We ran LAK on Sc3RhNi2SiGe2 (Amm2) and found that its density of states within about 0.4 eV of the Fermi level is 0.475 states/eV per atom. When a Zr_La center (site 1 of 2) in Ca3La3Sn4 (Amm2) (1/9 substitution) is calculated with BEEF-vdW, the density of states within about 0.4 eV of the Fermi level is 0.668 states/eV per atom. We ran r²SCAN on ordered Hf0.75Ti0.25N (Cmmm) and found that its density of states within about 0.4 eV of the Fermi level is 0.362 states/eV per atom. When Mg2Ir5ZnB2 (P4/mbm) is calculated with SOGGA (remark: doubtful), the density of states within about 0.4 eV of the Fermi level is 0.405 states/eV per atom. When a S_N center in MnN (I4/mmm) (1/16 substitution) is calculated with BEEF-vdW, the density of states within about 0.4 eV of the Fermi level is 0.513 states/eV per atom, the spin polarisation near the Fermi level is -0.03 %, the net spin moment of the cell is 0.531 μB and the largest spin moment on one atom is 3.129 μB. We ran OFR2 on Ta24MoW11 (Cm) and found that its density of states within about 0.4 eV of the Fermi level is 0.959 states/eV per atom. We ran r2SCAN+SOC on Sr2Pt3AuSi4 (P-4m2) and found that its density of states within about 0.4 eV of the Fermi level is 0.399 states/eV per atom. We ran GGA-PBEsol on a neutral Ti vacancy in ZrTi2V3C6 (P-1) (24-atom cell) and found that its density of states within about 0.4 eV of the Fermi level is 0.367 states/eV per atom. We ran GGA-PBEsol on Co2Ag2Cu (R3m) and found that its density of states within about 0.4 eV of the Fermi level is 0.957 states/eV per atom, its spin polarisation near the Fermi level is -69.05 % and its largest spin moment on one atom is 1.748 μB. When a Fe_Co center in cubic Laves phase TiCo2 (1/16 substitution) is calculated with GGA-PBEsol, the density of states within about 0.4 eV of the Fermi level is 1.386 states/eV per atom, the spin polarisation near the Fermi level is -3.11 % and the largest spin moment on one atom is 0.896 μB. We ran r²SCAN on a Cd_Pd center (next to 8 Pd and 4 Ta) in TaPd6Bi (P4/mmm) (1/24 substitution) and found that its density of states within about 0.4 eV of the Fermi level is 0.590 states/eV per atom. When a Mn_Fe center in Cr7Fe (R-3m) (1/4 substitution) is calculated with GGA-PBEsol (remark: doubtful: the cells may be in different spin or electronic states, so their differences needn't come from the stated change), the density of states within about 0.4 eV of the Fermi level is 0.944 states/eV per atom, the spin polarisation near the Fermi level is 12.83 %, the net spin moment of the cell is 4.968 μB and the largest spin moment on one atom is 1.653 μB.